Simulation summary

GGA-PBEsol run on cubic O3PbTi in Pm-3m, no. 221, external pressure of 12 GPa finished: computed energy gap = 1.5 eV
PBE+D3(BJ) run on ordered Ge0.75Si0.25C in P3m1, no. 156 finished: computed energy gap = 1.3 eV